With r2SCAN+U+rVV10, we obtain for Fe3(PO4)(OH)6·3H2O [R3m] (remark: the magnetic order is undecided) a net magnetic moment of 0.2 μB/atom.